Computed values

When BaCaMn₂Bi₄ in P4mm (-1% biaxial strain in the (100) plane) is calculated with DFT (PBE) (remark: not the ground state; doubtful), the density of states within about 0.2 eV of the Fermi energy is 0.592 states/eV per atom.

We ran mBJ on Na₄HgP₂ in R3̄m and found that its computed direct band gap is 2.341 eV.

We ran SevenNet-0 (machine-learned potential) on Nb₄Pd₃P₈ in P4̄m2 (at 3 GPa) and found that its cell volume per atom is 15.3 A^3/atom.

When 2H-PbI2 in P-3m1 is calculated with HSE06@PBE, the computed energy band gap is 2.79 eV. As measured, it has a band gap of 2.6 eV (300 K).

When rutile titanium(IV) oxide in P4₂/mnm (at 6 GPa) is calculated with GFN1-xTB (tight binding), the computed direct band gap is 1.477 eV. Experimentally, TiO2 (rutile, P42/mnm) at ambient pressure has a smallest direct gap of 3.2 eV.

When Cd2TeSe in P4mm is calculated with rev-vdW-DF2, the cell volume per atom is 25.7 A^3/atom.

We ran PET-OMAD-S (machine-learned potential) on SnBi₂S₂Te₂ in I4̄m2 and found that its cell volume per atom is 28.6 A^3/atom.

When 3C-SiC in F-43m is calculated with DFT-LDA, the relative energy vs. the P3m1 polymorph is -0.25 meV/atom.

When ZrSiC₂ in P6₃mc is calculated with MACE-MPA-0 (machine-learned potential) (remark: without LO-TO splitting), the maximum zone-center phonon frequency (no LO-TO splitting) is 648 cm^-1.

When Al₈AsPSb₆ in Amm2 (+5.4% shear strain between [001] and [100]) is calculated with DFT (r2SCAN), the electron band mass is 0.23 m_e.

We ran r²SCAN+rVV10 on α-SnO in P4/nmm and found that its density of states within about 0.4 eV of the Fermi energy is 0.037 states/eV per atom, its Hill shear modulus is 30.55 GPa, its Hill-averaged Young's modulus is 75.04 GPa, its elastic stiffness coefficient c11 is 108.7 GPa, its elastic stiffness coefficient c12 is 94.11 GPa and its elastic stiffness coefficient c13 is 14.87 GPa.

When InGa2AlO6 in Cm (+2% biaxial strain in the (010) plane) is calculated with DFT (PBE), the cell volume per atom is 12.0 A^3/atom.

When fluorite-type PtAl2 in Fm-3m (+1% biaxial strain in the (001) plane) is calculated with DFT-LDA, the density of states within about 0.2 eV of the Fermi energy is 0.396 states/eV per atom and the average Fermi velocity is 9.823 10⁵ m/s.

When Li₂CdSi in P6̄m2 is calculated with DFT (r2SCAN), the density ρ is 3.520 g/cm^3, the average nearest-neighbor distance ⟨dNN⟩ is 2.460 angstrom, the unit-cell parameter a is 4.202 angstrom, the unit cell dimension c is 4.763 angstrom and the average distance from the Si site to its 6 nearest neighbors is 2.667 angstrom.

When Be3MgO4 in Pm is calculated with DFT (PBE), the computed direct band gap is 5.610 eV.

We ran WC on Al₂CS in R3m and found that its reciprocal of the direction-averaged inverse hole effective mass is 0.476 m_e.